amorphous SiO2 with 4.1 OH per nm², reaction O-[C3H9Si]* + Ru(EtCp)(dmpd) → O-Ru(EtCp)* + [C3H9Si]dmpd (Ru(EtCp)(dmpd) = (2,4-dimethylpentadienyl)(ethylcyclopentadienyl)ruthenium) at a full inhibitor layer of (dimethylamino)trimethylsilane (bound by SiMe3(NMe2) + H* → SiC3H9* + C2H7N; 2.8 per nm²), less one molecule per cell,, 1.45 nm² cell by optB88-vdW//r²SCAN+rVV10 (remark: not checked against measurements; a higher saddle may lie on the way; from a constrained structure, not a true saddle; one patch of a glass that a learned potential made; the slab has a lower form) => ETS − E(separated reactants) 1.84 eV, ETS − EIS, with the adsorbed state as initial state (IS) 2.88 eV
amorphous Al2O3 with 7.2 OH per nm², reaction O-H* + Si3H8 → O-SiH2(SiH3)* + SiH4, 1.11 nm² cell by rev-vdW-DF2//r²SCAN+rVV10 (remark: r2SCAN+rVV10 missed its lab check on barriers; a higher saddle may lie on the way; one patch of a glass that a learned potential made; other bonds change too; the slab has a lower form) => ETS − E(separated reactants) 0.35 eV
amorphous Si3N4 surface with 4.3 NH2 nm⁻² and 4.3 NH nm⁻², reaction RuCpEt(CO)2 → RuC9H10O2* (in which the surface's Si-N bond parts; RuCpEt(CO)2 = dicarbonyl(cyclopentadienyl)(ethyl)ruthenium) at a full inhibitor layer of acetylacetone (enol) (bound by Hacac + NH2* → C5H7O2* + NH3; 3.4 per nm²), slab cell with a surface area of 1.16 nm² by rev-vdW-DF2//r²SCAN+rVV10 (remark: not checked against measurements; from a constrained structure, not a true saddle; its edge-sharing tetrahedra may be unusually reactive; one patch of a glass that a learned potential made; the slab has a lower form) => ETS − E(separated reactants) 4.79 eV, ETS − EIS, with the adsorbed state as initial state (IS) 5.37 eV, increase in TS energy caused by the inhibitor, relative to the uninhibited surface, each at its best site 4.40 eV
bare W(110), reaction Hf(MeCp)2Me(OMe) → Hf(MeCp)2(OMe)* + Me* (Hf(MeCp)2Me(OMe) = methoxo(methyl)bis(methylcyclopentadienyl)hafnium) at a full inhibitor layer of ethanol (bound by EtOH → C2H5O* + ½ H2; 6.7 per nm²), less one molecule per cell,, 1.48 nm² cell by optB88-vdW//r²SCAN+rVV10 (remark: not checked against measurements; an unconfirmed saddle; the reference layer relaxed to a lower form) => ETS − E(separated reactants) 1.41 eV, ETS − EIS, with the adsorbed state as initial state (IS) 2.26 eV, increase in TS energy caused by the inhibitor, relative to the uninhibited surface, each at its best site 3.83 eV
bare Ru(0001), reaction [C6H13S]* + Ru(tmm)(CO)3 → [C6H13S]Ru(tmm)(CO)2* + CO (Ru(tmm)(CO)3 = tricarbonyl(trimethylenemethane)ruthenium) at a full inhibitor layer of hexanethiol (bound by HexSH → C6H13S* + ½ H2; 5.7 per nm²), less one molecule per cell,, 1.57 nm² cell by optB88-vdW//r²SCAN+rVV10 (remark: not checked against measurements; from a constrained structure, not a true saddle) => ETS − E(separated reactants) 2.07 eV, ETS − EIS, with the adsorbed state as initial state (IS) 2.85 eV